With r2SCAN meta-GGA, we obtain for triclinic Mg5Ta4O15 in P1, #1 a net magnetization of 0.00 μ_B/atom.

With r2SCAN meta-GGA, we obtain for cubic Tb4Ga13 in Im-3m, #229 (remark: 4f moments left out) a net magnetization of 0.00 μ_B/atom.

Calculations on CsNb3Sn5 in P6/mmm with r2SCAN meta-GGA yield a net magnetization of 0.00 μ_B/atom.

Calculations on rhombohedral CeTh6ZrO16 in R-3m, #166 with r2SCAN meta-GGA yield a net magnetization of 0.00 μ_B/atom.